Relaxed structures from a DFT study of a neutral As atom on Si's site in clean Si(001)-2×1, strained by −1.5% in its plane

They can include metastable forms, forms that only their symmetry keeps from distorting, and reference structures, such as a clean host or a free molecule. Many lattices were held, and may come from another functional. Learned potentials proposed many of the starting structures, and made any amorphous part.

A slab (1 As, 32 H and 223 Si atoms, net moment 1 μB), relaxed in r2SCAN+rVV10 with the first 64 atoms held:
256
Lattice="15.1441 0 0 0 15.1441 0 0 0 32.5" pbc="T T F"
H 1.122 1.893 6
H 2.664 1.893 6
H 4.908 1.893 6
H 6.45 1.893 6
H 8.694 1.893 6
H 10.236 1.893 6
H 12.48 1.893 6
H 14.022 1.893 6
H 1.122 5.679 6
H 2.664 5.679 6
H 4.908 5.679 6
H 6.45 5.679 6
H 8.694 5.679 6
H 10.236 5.679 6
H 12.48 5.679 6
H 14.022 5.679 6
H 1.122 9.465 6
H 2.664 9.465 6
H 4.908 9.465 6
H 6.45 9.465 6
H 8.694 9.465 6
H 10.236 9.465 6
H 12.48 9.465 6
H 14.022 9.465 6
H 1.122 13.251 6
H 2.664 13.251 6
H 4.908 13.251 6
H 6.45 13.251 6
H 8.694 13.251 6
H 10.236 13.251 6
H 12.48 13.251 6
H 14.022 13.251 6
Si 0 1.893 6.98
Si 3.786 1.893 6.98
Si 7.572 1.893 6.98
Si 11.358 1.893 6.98
Si 0 5.679 6.98
Si 3.786 5.679 6.98
Si 7.572 5.679 6.98
Si 11.358 5.679 6.98
Si 0 9.465 6.98
Si 3.786 9.465 6.98
Si 7.572 9.465 6.98
Si 11.358 9.465 6.98
Si 0 13.251 6.98
Si 3.786 13.251 6.98
Si 7.572 13.251 6.98
Si 11.358 13.251 6.98
Si 0 0 8.354
Si 3.786 0 8.354
Si 7.572 0 8.354
Si 11.358 0 8.354
Si 0 3.786 8.354
Si 3.786 3.786 8.354
Si 7.572 3.786 8.354
Si 11.358 3.786 8.354
Si 0 7.572 8.354
Si 3.786 7.572 8.354
Si 7.572 7.572 8.354
Si 11.358 7.572 8.354
Si 0 11.358 8.354
Si 3.786 11.358 8.354
Si 7.572 11.358 8.354
Si 11.358 11.358 8.354
Si 1.893 0 9.72
Si 5.679 0 9.727
Si 9.465 0 9.72
Si 13.251 0 9.727
Si 1.893 3.786 9.72
Si 5.679 3.786 9.727
Si 9.465 3.786 9.72
Si 13.251 3.786 9.727
Si 1.893 7.573 9.72
Si 5.679 7.572 9.727
Si 9.465 7.573 9.72
Si 13.251 7.573 9.727
Si 1.893 11.358 9.72
Si 5.679 11.358 9.727
Si 9.465 11.358 9.72
Si 13.251 11.359 9.727
Si 1.893 1.893 11.09
Si 5.68 1.893 11.102
Si 9.465 1.893 11.089
Si 13.252 1.893 11.102
Si 1.893 5.679 11.089
Si 5.679 5.679 11.101
Si 9.465 5.679 11.089
Si 13.251 5.68 11.102
Si 1.893 9.466 11.089
Si 5.679 9.465 11.102
Si 9.465 9.466 11.089
Si 13.251 9.466 11.102
Si 1.893 13.252 11.089
Si 5.679 13.251 11.102
Si 9.465 13.251 11.089
Si 13.251 13.252 11.102
Si 0.007 1.892 12.468
Si 3.779 1.892 12.468
Si 7.58 1.892 12.468
Si 11.351 1.893 12.468
Si 0.008 5.679 12.468
Si 3.779 5.679 12.467
Si 7.58 5.679 12.467
Si 11.351 5.68 12.468
Si 0.007 9.466 12.468
Si 3.779 9.466 12.468
Si 7.579 9.466 12.468
Si 11.351 9.467 12.468
Si 0.008 13.251 12.467
Si 3.779 13.252 12.467
Si 7.58 13.251 12.467
Si 11.351 13.252 12.468
Si 3.773 0 13.842
Si 7.582 -0.001 13.841
Si 11.344 0 13.841
Si 0.016 3.786 13.84
Si 3.777 3.786 13.839
Si 7.588 3.785 13.839
Si 11.351 3.786 13.839
Si 0.01 7.572 13.839
Si 3.771 7.572 13.84
Si 7.58 7.572 13.839
Si 11.344 7.573 13.839
Si 0.013 11.359 13.841
Si 3.776 11.36 13.84
Si 7.586 11.359 13.841
Si 11.349 11.36 13.841
Si 0.01 15.142 13.84
Si 1.897 3.785 15.238
Si 5.683 3.784 15.186
Si 9.47 3.783 15.236
Si 13.256 3.784 15.189
Si 1.889 7.572 15.238
Si 5.675 7.573 15.188
Si 9.461 7.574 15.236
Si 13.248 7.573 15.187
Si 1.895 11.359 15.237
Si 5.682 11.362 15.188
Si 9.469 11.361 15.238
Si 13.254 11.36 15.191
Si 1.891 15.143 15.238
Si 5.677 15.143 15.191
Si 9.462 15.141 15.238
Si 13.249 15.14 15.188
Si 13.256 1.889 16.548
Si 5.676 5.677 16.547
Si 13.255 5.68 16.548
Si 5.673 9.469 16.548
Si 1.895 1.891 16.62
Si 5.679 1.893 16.551
Si 9.467 1.891 16.62
Si 1.893 5.678 16.62
Si 9.465 5.678 16.616
Si 1.891 9.466 16.62
Si 9.463 9.467 16.619
Si 13.251 9.465 16.551
Si 1.893 13.251 16.623
Si 5.681 13.251 16.556
Si 9.465 13.251 16.626
Si 13.249 13.251 16.556
Si 3.823 1.891 17.96
Si 7.538 1.887 17.957
Si 11.399 1.878 17.954
Si 15.111 1.889 17.959
Si 3.822 5.679 17.959
Si 7.535 5.677 17.951
Si 11.395 5.68 17.952
Si 15.108 5.678 17.959
Si 3.819 9.469 17.958
Si 7.531 9.48 17.952
Si 11.392 9.471 17.957
Si 15.106 9.466 17.959
Si 3.822 13.25 17.96
Si 7.538 13.252 17.967
Si 11.392 13.25 17.967
Si 15.107 13.252 17.961
Si 7.543 0.002 19.341
Si 15.111 -0.001 19.337
Si 3.822 3.786 19.331
Si 7.485 3.785 19.326
Si 11.42 3.78 19.311
Si 15.071 3.783 19.329
Si 3.86 7.575 19.328
Si 7.511 7.577 19.309
Si 11.446 7.573 19.326
Si 15.109 7.571 19.33
Si 3.819 11.358 19.336
Si 7.495 11.36 19.344
Si 11.387 11.355 19.341
Si 15.063 11.359 19.332
Si 3.866 15.142 19.332
Si 11.434 15.142 19.345
Si 9.458 3.718 20.544
Si 9.472 7.641 20.543
Si 9.491 0.006 20.611
Si 1.87 3.784 20.592
Si 1.916 7.572 20.592
Si 1.864 11.359 20.592
Si 9.438 11.353 20.61
Si 1.922 15.142 20.593
Si 5.65 3.778 20.818
Si 13.231 3.778 20.813
Si 5.7 7.579 20.812
Si 13.281 7.58 20.817
Si 5.648 11.359 20.821
Si 13.223 11.361 20.814
Si 5.707 15.141 20.815
Si 13.281 15.142 20.822
Si 1.896 1.892 21.94
Si 1.894 5.678 21.94
As 9.466 5.68 21.86
Si 1.891 9.465 21.938
Si 1.893 13.25 21.944
Si 9.473 1.891 21.983
Si 9.457 9.467 21.983
Si 9.465 13.251 21.954
Si 5.678 1.885 22.23
Si 13.252 1.892 22.235
Si 5.685 5.681 22.211
Si 13.247 5.676 22.211
Si 5.678 9.464 22.234
Si 13.252 9.473 22.229
Si 13.25 13.248 22.233
Si 5.68 13.253 22.232
Si 3.686 1.777 23.491
Si 11.271 1.778 23.517
Si 0.106 2.003 23.488
Si 7.663 2.001 23.497
Si 0.095 5.565 23.489
Si 7.683 5.593 23.484
Si 3.692 5.79 23.488
Si 11.249 5.767 23.484
Si 3.681 9.351 23.487
Si 11.267 9.361 23.496
Si 0.102 9.578 23.49
Si 7.658 9.582 23.517
Si 0.1 13.135 23.492
Si 7.673 13.15 23.49
Si 3.685 13.364 23.492
Si 11.257 13.353 23.491
Si 8.549 0.003 24.237
Si 2.807 3.784 24.232
Si 0.981 7.57 24.23
Si 2.804 11.358 24.236
Si 10.378 11.357 24.238
Si 0.986 15.139 24.233
Si 10.379 3.761 24.27
Si 8.555 7.6 24.266
Si 0.591 3.784 24.981
Si 8.155 3.806 24.958
Si 3.196 7.57 24.98
Si 10.777 7.555 24.956
Si 0.59 11.355 24.986
Si 8.167 11.373 24.978
Si 3.198 15.142 24.986
Si 10.759 15.131 24.976

A slab (1 As, 32 H and 223 Si atoms, net moment 1 μB), relaxed in r2SCAN+rVV10 with the first 64 atoms held:
256
Lattice="15.1441 0 0 0 15.1441 0 0 0 32.5" pbc="T T F"
H 1.122 1.893 6
H 2.664 1.893 6
H 4.908 1.893 6
H 6.45 1.893 6
H 8.694 1.893 6
H 10.236 1.893 6
H 12.48 1.893 6
H 14.022 1.893 6
H 1.122 5.679 6
H 2.664 5.679 6
H 4.908 5.679 6
H 6.45 5.679 6
H 8.694 5.679 6
H 10.236 5.679 6
H 12.48 5.679 6
H 14.022 5.679 6
H 1.122 9.465 6
H 2.664 9.465 6
H 4.908 9.465 6
H 6.45 9.465 6
H 8.694 9.465 6
H 10.236 9.465 6
H 12.48 9.465 6
H 14.022 9.465 6
H 1.122 13.251 6
H 2.664 13.251 6
H 4.908 13.251 6
H 6.45 13.251 6
H 8.694 13.251 6
H 10.236 13.251 6
H 12.48 13.251 6
H 14.022 13.251 6
Si 0 1.893 6.98
Si 3.786 1.893 6.98
Si 7.572 1.893 6.98
Si 11.358 1.893 6.98
Si 0 5.679 6.98
Si 3.786 5.679 6.98
Si 7.572 5.679 6.98
Si 11.358 5.679 6.98
Si 0 9.465 6.98
Si 3.786 9.465 6.98
Si 7.572 9.465 6.98
Si 11.358 9.465 6.98
Si 0 13.251 6.98
Si 3.786 13.251 6.98
Si 7.572 13.251 6.98
Si 11.358 13.251 6.98
Si 0 0 8.354
Si 3.786 0 8.354
Si 7.572 0 8.354
Si 11.358 0 8.354
Si 0 3.786 8.354
Si 3.786 3.786 8.354
Si 7.572 3.786 8.354
Si 11.358 3.786 8.354
Si 0 7.572 8.354
Si 3.786 7.572 8.354
Si 7.572 7.572 8.354
Si 11.358 7.572 8.354
Si 0 11.358 8.354
Si 3.786 11.358 8.354
Si 7.572 11.358 8.354
Si 11.358 11.358 8.354
Si 1.893 0 9.72
Si 5.679 0 9.727
Si 9.465 0 9.72
Si 13.251 0 9.728
Si 1.893 3.786 9.72
Si 5.679 3.785 9.727
Si 9.465 3.786 9.72
Si 13.251 3.786 9.727
Si 1.893 7.572 9.72
Si 5.679 7.572 9.727
Si 9.465 7.572 9.72
Si 13.251 7.573 9.727
Si 1.893 11.359 9.72
Si 5.679 11.358 9.727
Si 9.465 11.359 9.72
Si 13.251 11.359 9.727
Si 1.893 1.893 11.089
Si 5.679 1.893 11.102
Si 9.466 1.893 11.089
Si 13.251 1.894 11.103
Si 1.892 5.679 11.088
Si 5.679 5.679 11.101
Si 9.466 5.679 11.088
Si 13.251 5.68 11.102
Si 1.892 9.466 11.088
Si 5.679 9.465 11.101
Si 9.466 9.465 11.088
Si 13.251 9.466 11.102
Si 1.893 13.251 11.089
Si 5.679 13.251 11.102
Si 9.466 13.251 11.089
Si 13.251 13.251 11.102
Si 0.008 1.894 12.468
Si 3.778 1.892 12.467
Si 7.58 1.892 12.467
Si 11.35 1.894 12.469
Si 0.008 5.679 12.468
Si 3.778 5.678 12.466
Si 7.58 5.678 12.466
Si 11.35 5.679 12.468
Si 0.007 9.466 12.468
Si 3.778 9.466 12.467
Si 7.58 9.466 12.467
Si 11.351 9.466 12.468
Si 0.008 13.251 12.468
Si 3.778 13.252 12.467
Si 7.58 13.252 12.467
Si 11.351 13.252 12.469
Si 0.009 0 13.84
Si 3.771 0 13.84
Si 7.583 0 13.84
Si 11.345 0.001 13.841
Si 0.014 3.787 13.842
Si 3.775 3.785 13.839
Si 7.589 3.785 13.839
Si 11.349 3.787 13.842
Si 0.008 7.572 13.84
Si 3.768 7.572 13.837
Si 7.583 7.571 13.837
Si 11.344 7.573 13.84
Si 0.014 11.358 13.842
Si 3.775 11.359 13.839
Si 7.589 11.358 13.839
Si 11.349 11.358 13.842
Si 1.889 0 15.237
Si 5.676 0 15.186
Si 9.463 0 15.237
Si 13.249 0 15.189
Si 1.897 3.784 15.24
Si 5.683 3.779 15.183
Si 9.468 3.784 15.24
Si 13.254 3.785 15.19
Si 1.889 7.572 15.238
Si 5.675 7.572 15.181
Si 9.461 7.572 15.237
Si 13.247 7.572 15.19
Si 1.897 11.36 15.24
Si 5.683 11.364 15.184
Si 9.468 11.36 15.239
Si 13.254 11.36 15.19
Si 5.679 5.677 16.538
Si 5.678 9.466 16.539
Si 1.89 1.892 16.623
Si 5.68 1.89 16.552
Si 9.469 1.891 16.623
Si 13.252 1.892 16.553
Si 1.886 5.681 16.623
Si 9.471 5.68 16.622
Si 13.25 5.679 16.551
Si 1.886 9.464 16.622
Si 9.471 9.463 16.622
Si 13.25 9.466 16.551
Si 1.889 13.253 16.624
Si 5.679 13.253 16.551
Si 9.468 13.252 16.623
Si 13.251 13.253 16.553
Si 3.821 1.887 17.957
Si 7.537 1.887 17.957
Si 11.397 1.889 17.962
Si 15.107 1.891 17.963
Si 3.828 5.658 17.95
Si 7.528 5.657 17.951
Si 11.396 5.677 17.964
Si 15.103 5.675 17.964
Si 3.827 9.486 17.951
Si 7.529 9.485 17.95
Si 11.396 9.467 17.964
Si 15.103 9.471 17.963
Si 3.821 13.257 17.957
Si 7.536 13.256 17.957
Si 11.397 13.254 17.962
Si 15.106 13.254 17.964
Si 3.861 0 19.338
Si 7.544 -0.001 19.337
Si 11.438 0 19.341
Si 15.109 0.001 19.34
Si 3.811 3.776 19.334
Si 7.503 3.775 19.336
Si 11.398 3.782 19.333
Si 15.065 3.783 19.339
Si 3.803 7.572 19.291
Si 7.587 7.571 19.287
Si 11.432 7.572 19.334
Si 15.099 7.573 19.326
Si 3.81 11.369 19.334
Si 7.502 11.367 19.336
Si 11.397 11.362 19.334
Si 15.064 11.362 19.339
Si 1.916 0.001 20.601
Si 9.493 0 20.602
Si 1.866 3.782 20.601
Si 9.449 3.778 20.595
Si 1.896 7.573 20.609
Si 9.493 7.571 20.615
Si 1.864 11.365 20.602
Si 9.447 11.366 20.595
Si 5.709 0 20.812
Si 13.28 0 20.825
Si 5.65 3.772 20.8
Si 13.223 3.784 20.822
As 5.703 7.572 20.807
Si 13.275 7.573 20.824
Si 5.649 11.372 20.8
Si 13.222 11.361 20.823
Si 9.468 1.892 21.95
Si 1.883 5.675 21.944
Si 9.464 5.667 21.943
Si 1.883 9.471 21.942
Si 9.464 9.476 21.94
Si 1.897 1.891 21.951
Si 1.895 13.255 21.953
Si 9.467 13.252 21.951
Si 5.682 1.889 22.235
Si 13.253 1.893 22.238
Si 13.248 5.677 22.232
Si 13.248 9.467 22.233
Si 5.68 13.255 22.235
Si 13.252 13.251 22.239
Si 5.669 5.625 22.263
Si 5.669 9.519 22.262
Si 3.689 1.778 23.492
Si 11.258 1.784 23.497
Si 0.107 2.002 23.494
Si 7.675 2.004 23.488
Si 0.098 5.568 23.493
Si 7.685 5.568 23.489
Si 3.662 5.805 23.488
Si 11.251 5.785 23.489
Si 3.66 9.342 23.487
Si 11.249 9.363 23.487
Si 0.099 9.573 23.493
Si 7.684 9.576 23.488
Si 0.104 13.14 23.497
Si 7.674 13.14 23.488
Si 3.689 13.369 23.493
Si 11.257 13.362 23.498
Si 8.549 0 24.236
Si 2.817 3.783 24.23
Si 10.367 3.785 24.237
Si 0.977 7.57 24.237
Si 8.541 7.572 24.249
Si 2.816 11.364 24.231
Si 10.365 11.363 24.237
Si 0.987 15.142 24.237
Si 3.2 0.002 24.987
Si 10.76 0.002 24.98
Si 0.606 3.787 24.977
Si 8.148 3.782 24.986
Si 3.193 7.574 24.999
Si 10.758 7.575 24.97
Si 0.604 11.353 24.979
Si 8.147 11.361 24.986

A slab (1 As, 32 H and 223 Si atoms, net moment 1 μB), relaxed in r2SCAN+rVV10 with the first 64 atoms held:
256
Lattice="15.1441 0 0 0 15.1441 0 0 0 32.5" pbc="T T F"
H 1.122 1.893 6
H 2.664 1.893 6
H 4.908 1.893 6
H 6.45 1.893 6
H 8.694 1.893 6
H 10.236 1.893 6
H 12.48 1.893 6
H 14.022 1.893 6
H 1.122 5.679 6
H 2.664 5.679 6
H 4.908 5.679 6
H 6.45 5.679 6
H 8.694 5.679 6
H 10.236 5.679 6
H 12.48 5.679 6
H 14.022 5.679 6
H 1.122 9.465 6
H 2.664 9.465 6
H 4.908 9.465 6
H 6.45 9.465 6
H 8.694 9.465 6
H 10.236 9.465 6
H 12.48 9.465 6
H 14.022 9.465 6
H 1.122 13.251 6
H 2.664 13.251 6
H 4.908 13.251 6
H 6.45 13.251 6
H 8.694 13.251 6
H 10.236 13.251 6
H 12.48 13.251 6
H 14.022 13.251 6
Si 0 1.893 6.98
Si 3.786 1.893 6.98
Si 7.572 1.893 6.98
Si 11.358 1.893 6.98
Si 0 5.679 6.98
Si 3.786 5.679 6.98
Si 7.572 5.679 6.98
Si 11.358 5.679 6.98
Si 0 9.465 6.98
Si 3.786 9.465 6.98
Si 7.572 9.465 6.98
Si 11.358 9.465 6.98
Si 0 13.251 6.98
Si 3.786 13.251 6.98
Si 7.572 13.251 6.98
Si 11.358 13.251 6.98
Si 0 0 8.354
Si 3.786 0 8.354
Si 7.572 0 8.354
Si 11.358 0 8.354
Si 0 3.786 8.354
Si 3.786 3.786 8.354
Si 7.572 3.786 8.354
Si 11.358 3.786 8.354
Si 0 7.572 8.354
Si 3.786 7.572 8.354
Si 7.572 7.572 8.354
Si 11.358 7.572 8.354
Si 0 11.358 8.354
Si 3.786 11.358 8.354
Si 7.572 11.358 8.354
Si 11.358 11.358 8.354
Si 1.893 0 9.721
Si 5.679 0 9.727
Si 9.465 0 9.72
Si 13.251 0 9.727
Si 1.893 3.786 9.72
Si 5.679 3.786 9.727
Si 9.465 3.786 9.72
Si 13.251 3.786 9.727
Si 1.893 7.572 9.72
Si 5.679 7.572 9.727
Si 9.465 7.572 9.72
Si 13.251 7.572 9.727
Si 1.893 11.358 9.72
Si 5.679 11.358 9.727
Si 9.465 11.359 9.72
Si 13.251 11.359 9.727
Si 1.893 1.894 11.09
Si 5.679 1.893 11.102
Si 9.465 1.893 11.089
Si 13.251 1.893 11.102
Si 1.893 5.68 11.089
Si 5.679 5.679 11.101
Si 9.465 5.679 11.088
Si 13.251 5.68 11.101
Si 1.893 9.465 11.089
Si 5.679 9.465 11.101
Si 9.465 9.465 11.088
Si 13.251 9.465 11.101
Si 1.893 13.251 11.09
Si 5.679 13.251 11.102
Si 9.466 13.251 11.089
Si 13.251 13.252 11.102
Si 0.007 1.893 12.468
Si 3.78 1.893 12.469
Si 7.58 1.892 12.467
Si 11.351 1.893 12.468
Si 0.007 5.68 12.467
Si 3.778 5.679 12.468
Si 7.58 5.678 12.467
Si 11.35 5.679 12.467
Si 0.007 9.465 12.468
Si 3.779 9.465 12.468
Si 7.58 9.466 12.467
Si 11.351 9.467 12.467
Si 0.007 13.251 12.468
Si 3.779 13.252 12.469
Si 7.58 13.252 12.467
Si 11.351 13.253 12.468
Si 0.01 0 13.841
Si 3.773 0 13.842
Si 7.582 0 13.841
Si 11.344 0.001 13.842
Si 0.014 3.788 13.84
Si 3.777 3.787 13.84
Si 7.587 3.786 13.839
Si 11.35 3.787 13.84
Si 0.008 7.572 13.84
Si 3.77 7.572 13.841
Si 7.58 7.572 13.839
Si 11.343 7.573 13.838
Si 0.014 11.357 13.841
Si 3.777 11.358 13.84
Si 7.588 11.358 13.839
Si 11.35 11.359 13.84
Si 1.89 0 15.238
Si 5.677 0 15.19
Si 9.462 0 15.24
Si 13.248 0.001 15.189
Si 1.896 3.785 15.236
Si 5.684 3.785 15.188
Si 9.469 3.782 15.237
Si 13.253 3.787 15.19
Si 1.888 7.572 15.238
Si 5.676 7.572 15.188
Si 9.461 7.572 15.235
Si 13.245 7.573 15.188
Si 1.896 11.359 15.237
Si 5.684 11.359 15.188
Si 9.469 11.363 15.237
Si 13.254 11.359 15.19
Si 1.892 1.894 16.621
Si 5.68 1.894 16.552
Si 9.465 1.893 16.625
Si 13.252 1.894 16.552
Si 1.891 5.677 16.619
Si 5.675 5.679 16.551
Si 9.464 5.679 16.616
Si 13.252 5.683 16.553
Si 1.89 9.467 16.619
Si 5.676 9.465 16.551
Si 9.464 9.466 16.616
Si 13.251 9.464 16.553
Si 1.893 13.251 16.622
Si 5.68 13.25 16.552
Si 9.466 13.252 16.625
Si 13.253 13.252 16.552
Si 3.822 1.894 17.958
Si 7.535 1.892 17.961
Si 11.396 1.89 17.961
Si 15.108 1.892 17.96
Si 3.819 5.675 17.958
Si 7.538 5.66 17.957
Si 11.389 5.664 17.96
Si 15.107 5.676 17.96
Si 3.819 9.47 17.958
Si 7.538 9.484 17.957
Si 11.388 9.48 17.96
Si 15.107 9.469 17.96
Si 3.822 13.251 17.958
Si 7.535 13.252 17.961
Si 11.397 13.254 17.96
Si 15.109 13.252 17.96
Si 3.865 0 19.33
Si 7.541 0 19.333
Si 11.44 -0.001 19.337
Si 15.113 0 19.334
Si 3.82 3.784 19.335
Si 7.495 3.78 19.346
Si 11.396 3.779 19.341
Si 15.065 3.784 19.335
Si 3.858 7.573 19.322
Si 7.488 7.572 19.3
Si 11.468 7.572 19.314
Si 15.105 7.572 19.326
Si 3.82 11.361 19.334
Si 7.495 11.365 19.346
Si 11.396 11.365 19.341
Si 15.065 11.361 19.335
Si 1.922 0.001 20.593
Si 9.493 -0.001 20.59
Si 1.867 3.786 20.594
Si 9.444 3.774 20.601
Si 1.914 7.573 20.593
As 9.474 7.571 20.607
Si 1.867 11.361 20.594
Si 9.445 11.371 20.6
Si 5.707 0 20.81
Si 13.285 0 20.816
Si 5.647 3.782 20.821
Si 13.226 3.782 20.821
Si 5.69 7.572 20.822
Si 13.285 7.572 20.832
Si 5.647 11.362 20.821
Si 13.226 11.362 20.821
Si 1.895 1.894 21.943
Si 9.476 1.881 21.949
Si 1.889 5.68 21.941
Si 1.89 9.467 21.939
Si 1.895 13.253 21.944
Si 9.467 5.621 22.008
Si 9.468 9.522 22.004
Si 9.476 13.262 21.952
Si 5.679 1.886 22.229
Si 13.252 1.889 22.233
Si 5.664 5.679 22.228
Si 13.253 5.674 22.232
Si 5.666 9.465 22.228
Si 13.252 9.47 22.232
Si 5.678 13.258 22.229
Si 13.252 13.255 22.233
Si 3.686 1.781 23.492
Si 11.26 1.772 23.49
Si 0.103 2.004 23.49
Si 7.677 1.983 23.476
Si 0.102 5.566 23.494
Si 7.649 5.611 23.495
Si 3.675 5.796 23.492
Si 11.273 5.806 23.505
Si 11.271 9.342 23.504
Si 3.675 9.352 23.491
Si 7.651 9.534 23.493
Si 0.102 9.577 23.492
Si 0.103 13.14 23.491
Si 7.676 13.16 23.477
Si 3.687 13.367 23.493
Si 11.261 13.373 23.491
Si 0.987 0 24.236
Si 8.568 -0.001 24.246
Si 2.799 3.786 24.233
Si 10.415 3.789 24.222
Si 0.982 7.571 24.239
Si 2.801 11.362 24.234
Si 10.412 11.359 24.222
Si 8.554 7.572 24.284
Si 8.198 3.792 24.901
Si 8.195 11.35 24.904
Si 3.2 0.002 24.986
Si 10.78 0.002 24.995
Si 0.586 3.783 24.986
Si 3.196 7.574 24.99
Si 10.779 7.574 25.009
Si 0.587 11.359 24.983
